ilmenite-type TlSbO3 in R-3, rhombohedral, at 600 K | r2SCAN+rVV10 | median heat-carrier MFP 3.5 nm | median velocity of the phonons responsible for heat conduction 2.2 km/s | τ_median of heat-conducting phonons 1.4 ps
CsMnP in P4/nmm, tetragonal, at 600 K | r2SCAN+rVV10 | median group speed of heat-carrying modes in the direction of best heat conduction 1.3 km/s | κ-weighted median phonon lifetime for transport along the most conductive direction 7.9 ps